optB88-vdW on rev-vdW-DF2 geometries run on bare (100) surface of ZrN, ordered monolayer of the thiol C4H10S (R-SH → RS* + ½ H2, R = butyl), surface density 4.77 molecules per nm², 1 in each cell (remark: this kind of calculation missed its lab check; such changes were mostly too negative; noisy by about 0.05 eV) finished: change in work function after coating (Δφ) = 0.94 eV